DFT results

Within r²SCAN+SOC, the (100) surface plane of NbW4Mo (#12) (3.9 Å thick layer) is found to have a surface energy of 3.6 J/m².
AuInSn (#8) was studied in HSE06 hybrid DFT, where its density of states within about 0.4 eV of the Fermi level equals 0.325 states/eV per atom.
A neutral manganese interstitial in CaMnF6 (#149) (supercell of 24 atoms) was studied in GGA-PBEsol (remark: doubtful), where its calculated widest gap near the Fermi level equals 0.842 eV.
Within HSE06 hybrid DFT, the (110) surface of CsKAgSb (Ama2) (12.8 Å film) (remark: doubtful: it includes the strain energy of another functional's geometry) is found to have a surface energy of 0.5 J/m².
A neutral Ag vacancy (site 2 of 3) in Ag5Al (Cmmm) (36-atom cell) was studied in GGA-PBEsol, where its density of states within about 0.4 eV of the Fermi level equals 0.301 states/eV per atom.
Pt5Cu3 (#166) was studied in EAM (force field), where its volume equals 13 Å³ per atom.
A neutral oxygen vacancy defect in ScOF (#70) (48-site supercell, all Δμ = 0 relative to the elemental phases) was studied in GGA-PBEsol, where its defect formation energy equals 6.6 eV.
A neutral palladium vacancy defect (site 3 of 3) in Pt2Pd5Al (#55) (32-site supercell, all Δμ = 0 relative to the elemental phases) was studied in PET-OMAD-S (machine-learned potential), where its defect formation energy equals 1.5 eV.
Within r2SCAN meta-GGA, Cu2HgGeS3Te (Cm) is found to have a lattice constant a of 8.055 Å, a lattice constant b of 8.013 Å and a lattice constant c of 6.685 Å.
A neutral niobium vacancy defect (site 1 of 2) in PtTiNb2S8 (#156) (supercell of 36 atoms) was studied in GFN1-xTB (tight binding), where its density of states within about 0.4 eV of the Fermi level equals 0.937 states/eV per atom.
NbMo2CrN4 (#156) was studied in HSE06 hybrid DFT, where its density of states within about 0.4 eV of the Fermi level equals 0.381 states/eV per atom.
The (110) surface plane of LiNbOsSn (#216) (6.7 Å thick layer) was studied in vdW-DF3-opt1, where its work function equals 4.1 eV.
Within r²SCAN+D4, Rb2NaAs (#194) is found to have a calculated band gap of 0.5 eV.
Sb2O3 (#56) was studied in GGA-PBEsol, where its energy of formation equals -1.4 eV per atom. Experiment gives Sb2O3 (Pccn) a formation enthalpy of -708.6 kJ/mol (valentinite, 298.15 K).
Within GGA-PBEsol, the (100) surface plane of Ag3Cu (#129) (5.7 Å thick layer) is found to have a surface energy of 1.3 J/m².
Within rVV10, the (100) surface of Cd2ZnSeTe2 (I-4m2) (6.6 Å film) (remark: doubtful: it includes the strain energy of another functional's geometry) is found to have a surface energy of 0.4 J/m².
Within r²SCAN+SOC, the (11-20) surface of Y2SnN (P63/mmc) (8.7 Å film) is found to have a work function of 3.0 eV.
RhCo5Ni4 (#1) was studied in HSEsol, where its density of states within about 0.4 eV of the Fermi level equals 0.338 states/eV per atom, its spin polarisation near the Fermi level equals -43.06 % and its largest spin moment on one atom equals 2.210 μB.
Within GGA-PBEsol, neutral antisite hafnium on the gallium sublattice in Hf3Co3Ga (#63) (42-site supercell, all Δμ = 0 relative to the elemental phases) is found to have a defect formation energy of 1.3 eV.
Within GGA-PBEsol, a substitutional gallium impurity at the aluminum site in ScAgZnAl (#216) (1 out of 8) is found to have a substitution energy of 0.2 eV.
The (100) surface plane of U2Co2Sn (#127) (10.8 Å thick layer) was studied in GGA-PBEsol, where its surface energy equals 1.8 J/m².
Within MACE-MPA-0 (machine-learned potential), Sr2PdCuAs2 (#187) (remark: without LO-TO splitting) is found to have a top optical phonon of 183 cm⁻¹.
The (11-20) surface of In3AlN4 (R-3m) (8.0 Å film) was studied in PBEsol+D3 (remark: doubtful: it includes the strain energy of another functional's geometry), where its surface energy equals 2.1 J/m².
A substitutional aluminum impurity at the zinc site (site 3 of 4) in MgZn2O3 (#38) (1 out of 8) was studied in r²SCAN+rVV10, where its lattice constant a equals 4.318 Å, its lattice constant b equals 3.441 Å, its lattice constant c equals 17.94 Å, its mean distance from the doped site to its 5 nearest neighbours equals 1.886 Å and its change in volume per atom equals 0.023 %.
The (110) surface plane of InBN2 (#122) (9.5 Å thick layer) was studied in HSEsol, where its calculated smallest direct gap equals 2.313 eV.
Within SevenNet-0 (machine-learned potential), K2TiF5 (#71) (remark: without LO-TO splitting) is found to have a top optical phonon of 448 cm⁻¹.
A substitutional titanium impurity at the vanadium site in MnBiVO5 (#1) (1 out of 4) was studied in GGA-PBEsol, where its net spin moment of the cell equals 1 μB and its largest spin moment on one atom equals 3.985 μB.
Within HSE06 hybrid DFT, Sr5Au4Ge (#123) is found to have a density of states within about 0.4 eV of the Fermi level of 0.497 states/eV per atom.
Within HSE06 hybrid DFT, the (100) surface plane of Zr6MoAg (#12) (9.3 Å thick layer) is found to have a calculated band gap of 0.0 eV.
CuNiAl3 (#63) was studied in HSE06 hybrid DFT, where its volume equals 13 Å³ per atom.
Cu4ZnAl3 (#51) was studied in r²SCAN-L, where its density of states within about 0.4 eV of the Fermi level equals 0.201 states/eV per atom.
Co2Ga2Sn (P-3m1) was studied in r2SCAN meta-GGA, where its density of states within about 0.4 eV of the Fermi level equals 0.708 states/eV per atom.